DFT results

crystal & system & functional & remark & result \\
\hline
bare (100)-oriented silicon surface with asymmetric dimers in a primitive (2×2) pattern & Cl atom (bonded to P; one of 3 alike) of intact adsorbed PCl3, surface coverage 0.85 nm⁻² & HSE06 ΔSCF on r2SCAN+rVV10 geometries & not checked against measurements; at best metastable, as a reacted form is lower; less sure, as electrons probably drifted into a level that the hole pulls down & Cl 2p3/2 core-level shift with respect to P-bound Cl in gaseous PCl$_{3}$ -1.07 eV \\
Al$_{2}$O$_{3}$ (amorphous, 7.2 surface OH per nm²) & Cl atom (bonded to Ti; one of 4 alike) of intact adsorbed TiCl4, surface coverage 0.90 nm⁻² & HSE06 ΔSCF on r2SCAN+rVV10 geometries & not checked against measurements; one small patch, and a learned potential made the glass; the surface is metastable, as it has a lower form & Cl 2p3/2 core-level shift with respect to Ti-bound Cl in gaseous TiCl$_{4}$ -2.42 eV \\
bare Ir(111) & Cl atom (bonded to Mo, and to Ir of the surface; Cl-Mo 2.42 Å, Cl-surface Ir 2.44 Å) of intact adsorbed MoO2Cl2, coverage 0.98 per nm² & r2SCAN ΔSCF on r2SCAN+rVV10 geometries & not checked against measurements; partly dissociated, with a bond stretched by over 18%; at best metastable, as a reacted form is lower & Cl 2p3/2 core-electron binding energy shift (ΔCEBE) relative to Cl bound to Mo in an isolated MoO$_{2}$Cl$_{2}$ molecule once the adsorbate-free substrate's work function is added -2.51 eV; Cl 2p3/2 initial-state shift vs. Mo-bound Cl in MoO$_{2}$Cl$_{2}$(g), adsorbate-free surface work function added 0.32 eV; core-hole screening part of the Cl 2p3/2 CLS relative to Cl bonded to Mo in an isolated MoO$_{2}$Cl$_{2}$ molecule, with the pre-adsorption surface work function added to the binding energy -2.83 eV \\
clean Mo(110) surface & Cl atom (bonded to Si) of intact adsorbed Si(nPr)Cl3, surface coverage 0.89 nm⁻² & RPBE ΔSCF on r2SCAN+rVV10 geometries & not checked against measurements; at best metastable, as a reacted form is lower; the hole is probably overscreened in this small cell; a charge-transfer final state, so the main line may lie higher & core-level Cl 2p3/2 binding-energy shift (relative to Cl bonded to Si in gaseous Si(nPr)Cl3, after adding the adsorbate-free surface's work function) -0.89 eV \\